crystal & system & method & intrinsic atomic orbital charge on Ti [e] & intrinsic atomic orbital charge on the ethylene glycol ligand [e] & intrinsic atomic orbital charge on the oxo ligand [e] & mean intrinsic atomic orbital charge per water ligand [e] & intrinsic atomic orbital charge on the most positive H [e] \\
\hline
aqueous [TiO(C2H6O2)(H2O)3]²⁺ & distorted octahedral, singlet, ligand bound by 2 alcohol OH, protonated at coordinated alcohol O ×2; ligand, in any protonation state: ethylene glycol & ωB97M-V/SMD//B3LYP-D4 with no outer waters & 1.45 & 0.38 & -0.54 & 0.24 & 0.457 \\